compound	case	functional	remark	interaction energy (1 Å apart) [eV]	interaction energy (1.1 Å apart) [eV]
isolated neutral Ta–Pb atom pair	lowest state found, E(AB) − E(A) − E(B)	scalar-relativistic CCSD(T)	not checked against measurements	343.5	220.8